crystal; case; functional; remark; energy of the reversed state relative to the start, with the dopants left in place [meV per formula unit]; spontaneous polarization (half the charge switched along c) [μC/cm²]
Y-doped polar orthorhombic HfO₂ (Pca2₁) with Y on 6.25% of cation sites and charge-compensating vacancies on 1.56% of O sites; (001) film, 0% biaxial strain, Hf₃₀Y₂O₆₃ SQS cell, homogeneous polarization switching with polar and spacer layers interchanged; LDA; not checked against measurements; 18.4; 51.5